Formula	Space group	Theory	Remark	Result
Mg2V2O7	C2/m	DFT (r2SCAN)	-	hole effective mass (harmonic mean over directions) 2.088 m_0; polycrystalline shear modulus in the Voigt-Reuss-Hill approximation 48.27 GPa; aggregate Young's modulus Y (VRH) 127.7 GPa; Poisson's ratio ν_H in the Hill approximation 0.323; isotropic aggregate V_P 7.479 km s⁻¹
NaLiCs2S2	C2/m	hybrid DFT (HSE06)	doubtful	hole effective mass (harmonic mean over directions) 1.128 m_0